Crystal & Space group & Case & Theory & Result \\
\hline
Cs3AgAl4O8 & P-1 & temperature: 300 & r²SCAN & κL along the highest-κ direction at 300 K (r2SCAN, BTE) 1.91 W/m-K; κL (avg., isotopically pure, 300 K, r2SCAN-BTE) 1.24 W/m-K; 4ph scattering rate Γ_4ph normalised by the total rate for heat-carrying modes at 300 K (BTE with r2SCAN force constants) 12.1 %; thermal-conductivity-weighted median phonon mean free path at 300 K from r2SCAN BTE calculations 2.4 nm; κL along a at 300 K (BTE, r2SCAN) 1.90 W/m-K; κL along b at 300 K (r2SCAN, phonon BTE) 0.49 W/m-K \\
Zn2PN3 & Cmc21 & - & r²SCAN & κL along the highest-κ direction at 300 K (r2SCAN, BTE) 33.73 W/m-K \\
BeGeP2 & I-42d & - & r²SCAN & κL along the highest-κ direction at 300 K (r2SCAN, BTE) 69.90 W/m-K \\
La2GeI2 & R-3m & temperature: 300 & r2SCAN+D4 & κL along the highest-κ direction at 300 K (r2SCAN, BTE) 4.66 W/m-K; κL (avg., isotopically pure, 300 K, r2SCAN-BTE) 3.33 W/m-K; 4ph scattering rate Γ_4ph normalised by the total rate for heat-carrying modes at 300 K (BTE with r2SCAN force constants) 10.0 %; thermal-conductivity-weighted median phonon mean free path at 300 K from r2SCAN BTE calculations 39.3 nm; κL along a at 300 K (BTE, r2SCAN) 4.66 W/m-K; κL along b at 300 K (r2SCAN, phonon BTE) 4.66 W/m-K \\
PtSnS & P213 & temperature: 300 & r²SCAN & κL along the highest-κ direction at 300 K (r2SCAN, BTE) 12.51 W/m-K; κL (avg., isotopically pure, 300 K, r2SCAN-BTE) 12.94 W/m-K; 4ph scattering rate Γ_4ph normalised by the total rate for heat-carrying modes at 300 K (BTE with r2SCAN force constants) 5.2 %; thermal-conductivity-weighted median phonon mean free path at 300 K from r2SCAN BTE calculations 108.7 nm; κL along a at 300 K (BTE, r2SCAN) 12.51 W/m-K; κL along b at 300 K (r2SCAN, phonon BTE) 12.51 W/m-K \\
Si3(BO3)4 & I-43d & temperature: 300 & r²SCAN & κL along the highest-κ direction at 300 K (r2SCAN, BTE) 1.21 W/m-K; κL (avg., isotopically pure, 300 K, r2SCAN-BTE) 1.22 W/m-K; 4ph scattering rate Γ_4ph normalised by the total rate for heat-carrying modes at 300 K (BTE with r2SCAN force constants) 42.2 %; thermal-conductivity-weighted median phonon mean free path at 300 K from r2SCAN BTE calculations 2.4 nm; κL along a at 300 K (BTE, r2SCAN) 1.21 W/m-K; κL along b at 300 K (r2SCAN, phonon BTE) 1.21 W/m-K \\
ZnGaGeN3 & P21 & temperature: 300 & r²SCAN & κL along the highest-κ direction at 300 K (r2SCAN, BTE) 79.13 W/m-K; κL (avg., isotopically pure, 300 K, r2SCAN-BTE) 81.55 W/m-K; 4ph scattering rate Γ_4ph normalised by the total rate for heat-carrying modes at 300 K (BTE with r2SCAN force constants) 3.4 %; thermal-conductivity-weighted median phonon mean free path at 300 K from r2SCAN BTE calculations 556.0 nm; κL along a at 300 K (BTE, r2SCAN) 72.66 W/m-K; κL along b at 300 K (r2SCAN, phonon BTE) 79.13 W/m-K \\
CuB4As3S2 & I-4m2 & temperature: 300 & r²SCAN & κL along the highest-κ direction at 300 K (r2SCAN, BTE) 32.22 W/m-K; κL (avg., isotopically pure, 300 K, r2SCAN-BTE) 25.70 W/m-K; 4ph scattering rate Γ_4ph normalised by the total rate for heat-carrying modes at 300 K (BTE with r2SCAN force constants) 8.9 %; thermal-conductivity-weighted median phonon mean free path at 300 K from r2SCAN BTE calculations 87.6 nm; κL along a at 300 K (BTE, r2SCAN) 32.22 W/m-K; κL along b at 300 K (r2SCAN, phonon BTE) 32.22 W/m-K \\